Computed values

An interstitial Li atom complexed with a Be dopant on a Ga site (Liᵢ–Be_Ga) in GaN (charge 0, atom: Li with 5 N at 1.88 to 2.29 Å, 1 Be at 2.10 Å and 5 Ga at 2.27 to 2.61 Å, part of the defect) was studied in r2SCAN ΔSCF (remark: such values missed their lab check, which had only other elements), where its core-level Li 1s binding-energy shift (relative to Li on Ga's site at charge -2) equals 3.28 eV, its initial-state part of the Li 1s shift (relative to Li on Ga's site at charge -2) equals 3.70 eV and its final-state (screening) part of the Li 1s shift (relative to Li on Ga's site at charge -2) equals -0.42 eV. Mg on Hf's site next to interstitial Li in monoclinic HfO2 (space group P21/c) (charge -1, atom: Li with 5 O at 1.90 to 2.07 Å, 1 Mg at 2.30 Å and 1 Hf at 2.71 Å, part of the defect) was studied in HSE06 ΔSCF on r2SCAN geometries (remark: such values missed their lab check, which had only other elements), where its core-level Li 1s binding-energy shift (relative to Li on Hf's site at charge -3) equals 0.47 eV. Within r2SCAN ΔSCF, an interstitial H atom complexed with a Li dopant on a Be site (Hᵢ–Li_Be) in wurtzite BeO (space group P6₃mc, No. 186) (charge 0, atom: Li with 1 H at 1.68 Å, 4 O at 1.73 to 1.87 Å and 3 Be at 2.16 to 2.19 Å, part of the defect) (remark: such values missed their lab check, which had only other elements) is found to have a core-level Li 1s binding-energy shift (relative to Li on Be's site at charge -1) of 1.29 eV, an initial-state part of the Li 1s shift (relative to Li on Be's site at charge -1) of 1.51 eV and a final-state (screening) part of the Li 1s shift (relative to Li on Be's site at charge -1) of -0.22 eV. An interstitial Li atom complexed with a Hf dopant on a Si site (Liᵢ–Hf_Si) in quartz (SiO₂) (space group P3₂21, No. 154) (charge +1, atom: Li with 4 O at 1.98 to 1.99 Å and 1 Si at 2.59 Å, part of the defect) was studied in HSE06 ΔSCF on r2SCAN geometries (remark: such values missed their lab check, which had only other elements), where its core-level Li 1s binding-energy shift (relative to interstitial Li at charge +1) equals -0.19 eV. An interstitial Li atom complexed with a Si dopant on an As site (Liᵢ–Si_As) in GaAs (charge 0, atom: Li with 1 Si at 2.46 Å, 3 As at 2.52 Å and 6 Ga at 2.80 to 2.91 Å, part of the defect) was studied in HSE06 ΔSCF on r2SCAN geometries (remark: such values missed their lab check, which had only other elements; one k-point can split like atoms by about 0.3 eV), where its core-level Li 1s binding-energy shift (relative to Li on Ga's site at charge -2) equals 2.70 eV.